* MgSc2Rh (P4/mmm): DFT-r2SCAN (remark: doubtful) mean Fermi velocity 3.415 10⁵ m/s